Simulation summary

amorphous oxide of Ga and Zn in the atomic ratio 1:2, Zn atom (with a share of the trapped electrons; neighbours O at 1.88 and 1.99 Å; nearest metal Zn at 2.40 Å; 1.77 Å from the defect) at an O vacancy holding one H (charge -1; as H on metal; the missing O was bonded to 1 Ga and 3 Zn; nearest metals Zn at 1.8 Å, Zn at 1.9 Å, Zn at 1.9 Å, Ga at 2.3 Å and Zn at 3.2 Å) by DFT (r2SCAN) (remark: not checked against measurements; a learned potential made the glass; metals trap two of the electrons, and in HSE06 such forms are almost never as stable as charge +1; without the cell's charged background, about 0.2 eV higher per unit of positive charge; with the core hole its sign may differ) -> initial-state Zn 1s binding-energy shift (relative to its element's mean in the defect-free film) 0.67 eV, initial-state Zn 1s binding-energy shift (relative to the same atom without the defect) 0.36 eV
amorphous Ga-Zn oxide (Ga:Zn = 2:1), Zn atom (bonded to 5 O; 2.46 Å from the defect) at interstitial H (charge -1; as a hydroxyl; nearest metals Ga at 2.4 Å, Zn at 2.5 Å, Zn at 2.7 Å, Ga at 3.2 Å and Ga at 3.2 Å) by DFT (r2SCAN) (remark: not checked against measurements; a learned potential made the glass; metals trap two of the electrons; without the cell's charged background, about 0.2 eV higher per unit of positive charge; with the core hole its sign may differ) -> initial-state Zn 1s binding-energy shift (relative to its element's mean in the defect-free film) 0.11 eV, initial-state Zn 1s binding-energy shift (relative to the same atom without the defect) -0.31 eV
amorphous oxide of In and Zn in the atomic ratio 1:2, Zn atom (bonded to 3 O; to 4 O without the defect; 2.49 Å from the defect) at an O vacancy holding one H (charge +1; as H on metal; the missing O was bonded to 5 Zn; nearest metals Zn at 1.9 Å, Zn at 2.0 Å, Zn at 2.1 Å, Zn at 2.4 Å and Zn at 2.5 Å) by DFT (r2SCAN) (remark: not checked against measurements; a learned potential made the glass; without the cell's charged background, about 0.2 eV higher per unit of positive charge; with the core hole its sign may differ) -> initial-state Zn 1s binding-energy shift (relative to its element's mean in the defect-free film) 0.71 eV, initial-state Zn 1s binding-energy shift (relative to the same atom without the defect) 0.59 eV
amorphous mixed oxide of indium, gallium and zinc in the atomic proportions 1:1:2, Zn atom (bonded to 4 O; 3.91 Å from the defect) at an O vacancy holding two H (charge +2; as one H on metal and a hydroxyl; the missing O was bonded to 2 In and 2 Zn; nearest metals Zn at 1.9 Å, In at 2.2 Å, In at 2.5 Å, Zn at 2.6 Å and Ga at 3.3 Å) by DFT (r2SCAN) (remark: not checked against measurements; a learned potential made the glass; without the cell's charged background, about 0.2 eV higher per unit of positive charge; with the core hole its sign may differ) -> initial-state Zn 1s binding-energy shift (relative to its element's mean in the defect-free film) -0.25 eV, initial-state Zn 1s binding-energy shift (relative to the same atom without the defect) -0.06 eV
amorphous In-Ga-Zn oxide (In:Ga:Zn = 1:3:6), Zn atom (bonded to 3 O; to 4 O without the defect; 2.74 Å from the defect) at an O vacancy holding two H (charge +2; as one H on metal and a hydroxyl; the missing O was bonded to 4 Zn; nearest metals Zn at 1.8 Å, Zn at 2.1 Å, Zn at 2.7 Å, Zn at 2.9 Å and Ga at 3.5 Å) by DFT (r2SCAN) (remark: not checked against measurements; a learned potential made the glass; without the cell's charged background, about 0.2 eV higher per unit of positive charge; with the core hole its sign may differ) -> initial-state Zn 1s binding-energy shift (relative to its element's mean in the defect-free film) 0.71 eV, initial-state Zn 1s binding-energy shift (relative to the same atom without the defect) 0.66 eV
amorphous In-Zn oxide (In:Zn = 1:3), Zn atom (bonded to 4 O; to 5 O without the defect; 2.01 Å from the defect) at an O vacancy with one H 2.4 Å away (charge -1; as H on metal; the missing O was bonded to 1 In and 3 Zn; the metals nearest to the vacant site are In at 1.7 Å, Zn at 1.8 Å, Zn at 2.0 Å, Zn at 2.3 Å and In at 3.3 Å) by DFT (r2SCAN) (remark: not checked against measurements; a learned potential made the glass; it may ionize in a larger cell; metals trap two of the electrons, and in HSE06 such forms are almost never as stable as charge +1; without the cell's charged background, about 0.2 eV higher per unit of positive charge; with the core hole its sign may differ) -> initial-state Zn 1s binding-energy shift (relative to its element's mean in the defect-free film) 0.21 eV, initial-state Zn 1s binding-energy shift (relative to the same atom without the defect) 0.57 eV
amorphous InGaZnO4 (cooled at 3 K/ps), Zn atom (bonded to 4 O; to 5 O without the defect; 3.81 Å from the defect) at an O vacancy with one H 2.1 Å away (charge -1; as H on metal; the missing O was bonded to 2 In, 1 Ga and 1 Zn; the metals nearest to the vacant site are In at 1.3 Å, In at 2.1 Å, Ga at 2.3 Å, Zn at 2.7 Å and Ga at 3.4 Å) by DFT (r2SCAN) (remark: not checked against measurements; a learned potential made the glass; metals trap two of the electrons, and in HSE06 such forms are almost never as stable as charge +1; without the cell's charged background, about 0.2 eV higher per unit of positive charge; with the core hole its sign may differ) -> initial-state Zn 1s binding-energy shift (relative to its element's mean in the defect-free film) -0.23 eV, initial-state Zn 1s binding-energy shift (relative to the same atom without the defect) -0.09 eV
amorphous mixed oxide of indium, gallium and zinc in the atomic proportions 2:1:2, Zn atom (neighbours O at 1.84, 1.89 and 1.98 Å; nearest metal In at 3.09 Å; 2.76 Å from the defect) at an O vacancy (charge +2; the missing O was bonded to 2 In and 1 Zn; nearest metals In at 2.3 Å, Zn at 2.6 Å, Zn at 2.8 Å, In at 2.9 Å and Zn at 3.2 Å) by DFT (r2SCAN) (remark: not checked against measurements; a learned potential made the glass; without the cell's charged background, about 0.2 eV higher per unit of positive charge; with the core hole its sign may differ) -> initial-state Zn 1s binding-energy shift (relative to its element's mean in the defect-free film) 1.06 eV, initial-state Zn 1s binding-energy shift (relative to the same atom without the defect) 1.13 eV